DFT results

When the reaction O-H* + O-Ni(C5H5)* → (O)2Ni* + CpH (later ligand exchange; following O-H* + NiCp2 → O-Ni(C5H5)* + CpH; the grafted Ni is bonded to one O and one OH of the surface) on amorphous SiO2 with 4.1 OH per nm² (1.45 nm² cell) is calculated with transition-state theory on ωB97M-V//r2SCAN+rVV10 (remark: r2SCAN+rVV10 missed its lab check on barriers; a higher saddle may lie on the way; a lower path may exist; one patch of a glass that a learned potential made; the products lie above the transition state), the base-10 logarithm of the barrier-crossing rate constant in s⁻¹ at 100 °C is -4.2, the base-10 logarithm of the barrier-crossing rate constant in s⁻¹ at 200 °C is -0.6, the base-10 logarithm of the barrier-crossing rate constant in s⁻¹ at 300 °C is 1.7 and the base-10 logarithm of the barrier-crossing rate constant in s⁻¹ at 400 °C is 3.4.